Within PBEsol, GaAlN2 [P3m1] (P3m1 order with 50% unlike pairs) is found to have a relative energy vs. the P3m1 ordering with 25% heteroatomic pairs of 1.528 meV atom⁻¹.
Within vdW-DF3-opt1, Ti2Si2MoC5 [P3m1] (P3m1 order with 0% unlike pairs) (remark: doubtful: it includes the strain energy of another functional's geometry) is found to have a relative energy vs. the P3m1 ordering with 25% heteroatomic pairs of 29.01 meV atom⁻¹.